DFT results

Calculations on B on Ga's site next to Cd on Ga's site in wurtzite GaN in P63mc (charge 0, spin 1/2, about C1 symmetry, nucleus: N with 1 B at 1.65 Å and 3 Ga at 2.00 to 2.01 Å, 2.51 Å from the atom with the most spin) with HSE06 yield a nitrogen-14 hyperfine interaction tensor eigenvalue closest to zero of 8.42 MHz, a ¹⁴N HFC principal value Aii (second largest in magnitude) of 8.44 MHz, a largest-magnitude principal component of the nitrogen-14 hyperfine interaction of 22.1 MHz and a core-polarization contribution to the ¹⁴N isotropic hyperfine coupling constant of -4.46 MHz. Calculations on a Ti–B defect pair (Ti_Si–B_Si) in beta-Si3N4 (charge 0, spin 1/2, about Cs symmetry, nucleus: N with 1 B at 1.63 Å, 1 Si at 1.78 Å and 1 Ti at 1.96 Å, with the most spin) with HSE06 yield a nitrogen-14 hyperfine interaction tensor eigenvalue closest to zero of -7.61 MHz, a ¹⁴N HFC principal value Aii (second largest in magnitude) of -8.78 MHz, a largest-magnitude principal component of the nitrogen-14 hyperfine interaction of 96.3 MHz and a core-polarization contribution to the ¹⁴N isotropic hyperfine coupling constant of -35.4 MHz. With HSE06, we obtain for Mg on B's site next to interstitial H in h-BN in P63/mmc (at the measured lattice, charge -1, spin 1/2, about Cs symmetry, nucleus: N with 2 B at 1.39 to 1.40 Å and 1 Mg at 1.95 Å, 3.97 Å from the atom with the most spin, mean of 2 alike) (remark: this charge is never the stable one) a nitrogen-14 hyperfine interaction tensor eigenvalue closest to zero of 0.67 MHz, a ¹⁴N HFC principal value Aii (second largest in magnitude) of 0.69 MHz, a largest-magnitude principal component of the nitrogen-14 hyperfine interaction of 1.23 MHz and a core-polarization contribution to the ¹⁴N isotropic hyperfine coupling constant of -0.05 MHz. Calculations on a Ti dopant on an Al site in 2H-AlN (charge -1, spin 1, about C3v symmetry, nucleus: N with 3 Al at 1.84 Å and 1 Ti at 2.22 Å, 2.22 Å from the atom with the most spin) with HSE06 yield a nitrogen-14 hyperfine interaction tensor eigenvalue closest to zero of -2.24 MHz, a ¹⁴N HFC principal value Aii (second largest in magnitude) of -2.24 MHz, a largest-magnitude principal component of the nitrogen-14 hyperfine interaction of -3.23 MHz and a core-polarization contribution to the ¹⁴N isotropic hyperfine coupling constant of -0.07 MHz. Calculations on a N–F defect pair (N_O–F_O) in ferroelectric orthorhombic HfO2 (charge +1, spin 1/2, on the O site with 3 Hf at a mean 2.10 Å and the O site with 3 Hf at a mean 2.10 Å, about C1 symmetry, nucleus: N with 3 Hf at 2.10 to 2.20 Å, part of the defect and with the most spin) with HSE06 (remark: the electron may be partly the host's own) yield a nitrogen-14 hyperfine interaction tensor eigenvalue closest to zero of -17.2 MHz, a ¹⁴N HFC principal value Aii (second largest in magnitude) of -18.0 MHz, a largest-magnitude principal component of the nitrogen-14 hyperfine interaction of 94.3 MHz and a core-polarization contribution to the ¹⁴N isotropic hyperfine coupling constant of -37.8 MHz.